triclinic DyPSe4 (space group #2) by r²SCAN+rVV10 (remark: 4f levels left out) => calculated E_g^dir 1.50 eV
rhombohedral Ti2MnGeO6 (space group #146) by HSE06 => calculated E_g^dir 2.46 eV
monoclinic calcium silver plutonium chloride CaAg2PuCl8 (space group #10) by HSE06 => calculated E_g^dir 1.16 eV
AgPu2O8 (space group C2/m) by HSE06 => calculated E_g^dir 1.76 eV
C26H22CuN8O12 (space group P-1) by HSE06 => calculated E_g^dir 4.13 eV
arsenopyrite FeAsS by HSE06 => calculated E_g^dir 1.65 eV, calculated band gap with SOC 1.26 eV [measured: band gap 0.78 eV]
Li3TbY2S6 (space group C2/m) by HSE06 (remark: 4f levels left out) => calculated E_g^dir 3.38 eV
NaLi2PuBr6 (space group R3) by r²SCAN+rVV10 => calculated E_g^dir 1.11 eV, calculated band gap with SOC 0.96 eV
K2Ag4S3 (space group C2/m) by r2SCAN => calculated E_g^dir 0.38 eV
rhombohedral CdK2GeBr6 (space group #146) by r²SCAN+rVV10 => calculated E_g^dir 2.60 eV
monoclinic TcPbO4I (space group #12) by HSE06 => calculated E_g^dir 1.94 eV, calculated band gap with SOC 1.76 eV, calculated lowest direct bandgap including spin-orbit interaction 1.81 eV
orthorhombic ThK2Te3O12 (space group #62) by HSE06 => calculated E_g^dir 3.67 eV, calculated band gap with SOC 3.67 eV, calculated lowest direct bandgap including spin-orbit interaction 3.67 eV
triclinic CuEuP2O7 (space group #2) by HSE06 => calculated E_g^dir 0.17 eV
triclinic strontium lutetium rhenium oxide Sr2LuReO6 (space group #2) by HSE06 => calculated E_g^dir 1.07 eV
monoclinic KSb5S8 (space group #7) by HSE06 => calculated E_g^dir 2.22 eV, calculated band gap with SOC 2.12 eV, calculated lowest direct bandgap including spin-orbit interaction 2.13 eV [measured: optical gap 1.82 eV (crystalline)]
tetragonal magnesium mercury cadmium telluride MgHg2CdTe4 (space group #121) by GW (G0W0 from r²SCAN) => calculated E_g^dir 1.29 eV, VBM quasiparticle weight Z 0.75, CBM quasiparticle weight Z 0.78, calculated band gap with SOC 1.04 eV, calculated lowest direct bandgap including spin-orbit interaction 1.04 eV
Tl2Cr2AsS6 (space group C2/m) by r2SCAN => calculated E_g^dir 0.79 eV, calculated band gap with SOC 0.61 eV
monoclinic ZrAgRbTe2S (space group #11) by r²SCAN+rVV10 => calculated E_g^dir 0.33 eV, calculated band gap with SOC 0.19 eV
rhombohedral cerium chromium vanadium oxide CeCr2VO6 (space group #146) by HSE06 => calculated E_g^dir 2.31 eV
cubic Al4GeS4 (space group #205) by HSE06 => calculated E_g^dir 3.62 eV, calculated band gap with SOC 3.52 eV
monoclinic scandium chloride ScCl5 (space group #10) by HSE06 => calculated E_g^dir 3.82 eV, calculated band gap with SOC 3.73 eV
monoclinic Ag2MgSe2O6 (space group #12) by HSE06 => calculated E_g^dir 3.63 eV, calculated band gap with SOC 3.61 eV
orthorhombic yttrium cobalt hydride YCoH4 (space group #63) by HSE06 => calculated E_g^dir 1.60 eV
bromellite (BeO) by GW (G0W0 from r²SCAN) => calculated E_g^dir 11.18 eV, VBM quasiparticle weight Z 0.83, CBM quasiparticle weight Z 0.87 [measured: band gap 10.6 eV]